{"formula": "Co4NiCu2", "sg": "R-3m", "case": "(11-20) surface, 6.2 Å film", "xc": "mTASK", "N(E) within ~0.2 eV of EF [states/eV per atom]": 0.612, "spin polarisation near the Fermi level [%]": -57.51, "largest atomic spin magnetic moment [μB]": 2.139}
{"formula": "Ba8Ca", "sg": "I4/mmm", "case": "(100) surface, 6.4 Å film", "xc": "DFT (PBEsol)", "N(E) within ~0.2 eV of EF [states/eV per atom]": 2.359}
{"formula": "orthorhombic Zr3CAs", "sg": "No. 63", "case": "(110) slab, 6.6 Å thick layer", "xc": "DFT (PBEsol)", "N(E) within ~0.2 eV of EF [states/eV per atom]": 0.823}
{"formula": "tetragonal TiW2", "sg": "No. 139", "xc": "hybrid DFT (HSE06)", "N(E) within ~0.2 eV of EF [states/eV per atom]": 0.816, "average band velocity magnitude at EF [10⁵ m/s]": 4.918}
{"formula": "orthorhombic CaLa5Au6", "sg": "No. 71", "case": "(001) slab, 15.7 Å thick layer", "xc": "MS1", "remark": "doubtful", "N(E) within ~0.2 eV of EF [states/eV per atom]": 0.706}
{"formula": "Y5GaAl4", "sg": "P4/mmm", "case": "(110) surface, 7.5 Å film", "xc": "DFT (PBEsol)", "N(E) within ~0.2 eV of EF [states/eV per atom]": 1.071}
{"formula": "orthorhombic Ti3ZnAl", "sg": "No. 63", "case": "(110) slab, 7.6 Å thick layer", "xc": "LDA (VWN)", "N(E) within ~0.2 eV of EF [states/eV per atom]": 1.209}
{"formula": "rhombohedral Sc4Pt2Ag", "sg": "No. 166", "case": "(0001) slab, 14.8 Å thick layer", "xc": "DFT (r2SCAN)", "N(E) within ~0.2 eV of EF [states/eV per atom]": 0.694}
{"formula": "LaRhNiSi2", "sg": "P4/nmm", "xc": "TASK", "N(E) within ~0.2 eV of EF [states/eV per atom]": 0.310}
{"formula": "LiYbPb", "case": "thin film exposing the (11-20) face, ~10 Å thick, outermost Li replaced by Ag", "xc": "DFT (r2SCAN)", "remark": "doubtful", "N(E) within ~0.2 eV of EF [states/eV per atom]": 3.387}
{"formula": "Zr2NiAsP", "sg": "P63/mmc", "case": "(11-20) surface, 3.8 Å film", "xc": "BEEF-vdW", "N(E) within ~0.2 eV of EF [states/eV per atom]": 0.917}
{"formula": "hexagonal Zr2PdAl3", "sg": "No. 194", "case": "(10-10) slab, 9.2 Å thick layer", "xc": "DFT (PBEsol)", "N(E) within ~0.2 eV of EF [states/eV per atom]": 0.930}
{"formula": "trigonal PdNi2InSb", "sg": "No. 156", "case": "(11-20) slab, 8.4 Å thick layer", "xc": "v2-sregTM", "N(E) within ~0.2 eV of EF [states/eV per atom]": 0.608}
{"formula": "trigonal Co2Si3", "sg": "No. 164", "case": "(0001) slab, 9.3 Å thick layer", "xc": "PBEsol+SOC", "remark": "doubtful: a missing or small moment may come from starting with too little spin, or none", "N(E) within ~0.2 eV of EF [states/eV per atom]": 0.690}
{"formula": "Co2Ga2Sn", "sg": "P-3m1", "xc": "r2SCAN+rVV10", "N(E) within ~0.2 eV of EF [states/eV per atom]": 0.691}
{"formula": "tetragonal LuCuAs2", "sg": "No. 129", "xc": "hybrid DFT (HSE06)", "N(E) within ~0.2 eV of EF [states/eV per atom]": 0.150}
{"formula": "Mo2RuNi", "case": "thin film exposing the (100) face, ~8 Å thick ({110} of the parent tetragonal lattice), outermost Ni replaced by Ag", "xc": "hybrid DFT (HSE06)", "N(E) within ~0.2 eV of EF [states/eV per atom]": 0.582}
{"formula": "monoclinic Ta2PtPd4", "sg": "No. 12", "case": "(001) slab, 12.6 Å thick layer", "xc": "PBEsol+SOC", "N(E) within ~0.2 eV of EF [states/eV per atom]": 0.560}
{"formula": "YCo2Ge2", "sg": "P4/nmm", "xc": "DFT (r2SCAN)", "N(E) within ~0.2 eV of EF [states/eV per atom]": 0.713}
{"formula": "hexagonal Hf6GaP2", "sg": "No. 189", "case": "(10-10) slab, 18.5 Å thick layer", "xc": "DFT (r2SCAN)", "N(E) within ~0.2 eV of EF [states/eV per atom]": 0.586}
{"formula": "tetragonal Pd7InGe2", "sg": "No. 139", "case": "(100) slab, 6.0 Å thick layer", "xc": "DFT (PBEsol)", "remark": "doubtful", "N(E) within ~0.2 eV of EF [states/eV per atom]": 0.378}
{"formula": "brucite-type H2CoO2", "case": "two-dimensional (2D) nanosheet, 3 ML", "xc": "rMGGAC", "remark": "doubtful: the run may have ended in a false, metastable or unconverged electronic or spin state", "N(E) within ~0.2 eV of EF [states/eV per atom]": 0.942}
{"formula": "orthorhombic Nb6Mo5Cu", "sg": "No. 71", "case": "(001) slab, 6.7 Å thick layer", "xc": "BEEF-vdW", "N(E) within ~0.2 eV of EF [states/eV per atom]": 1.157}
{"formula": "tetragonal Ir5Pt", "sg": "No. 123", "xc": "r2SCAN+SOC", "N(E) within ~0.2 eV of EF [states/eV per atom]": 0.981}
{"formula": "rhombohedral ZrNb3C3", "sg": "No. 160", "xc": "DFT (PBEsol)", "N(E) within ~0.2 eV of EF [states/eV per atom]": 0.622}
{"formula": "rhombohedral BaMg2Au", "sg": "No. 160", "case": "(11-20) slab, 9.6 Å thick layer", "xc": "DFT (PBEsol)", "N(E) within ~0.2 eV of EF [states/eV per atom]": 0.771}
{"formula": "Pt2Au", "sg": "P-3m1", "case": "(0001) surface, 7.0 Å film", "xc": "DFT (PBEsol)", "remark": "doubtful", "N(E) within ~0.2 eV of EF [states/eV per atom]": 1.413}
{"formula": "tetragonal MgSc2Co", "sg": "No. 123", "case": "(110) slab, 6.6 Å thick layer", "xc": "hybrid DFT (HSE06)", "remark": "doubtful", "N(E) within ~0.2 eV of EF [states/eV per atom]": 0.423}
{"formula": "tetragonal CeSbTe", "sg": "No. 129", "xc": "DFT (PBEsol)", "N(E) within ~0.2 eV of EF [states/eV per atom]": 3.368, "spin polarisation near the Fermi level [%]": 85.96, "largest atomic spin magnetic moment [μB]": 0.603}
{"formula": "YAg8", "sg": "I4/mmm", "case": "(100) surface, 8.8 Å film", "xc": "rev-vdW-DF2", "remark": "doubtful", "N(E) within ~0.2 eV of EF [states/eV per atom]": 0.517}
{"formula": "tetragonal MgPtGa3", "sg": "No. 107", "xc": "DFT (r2SCAN)", "N(E) within ~0.2 eV of EF [states/eV per atom]": 0.319}
{"formula": "LaYNi4Sn2", "sg": "P-6m2", "xc": "vdW-DF2", "N(E) within ~0.2 eV of EF [states/eV per atom]": 0.716}